Calculated properties

gaseous Ge(NH2) (name: amidogermanium) was studied in ωB97X-D3(BJ), where its zero-point energy equals 0.665 eV.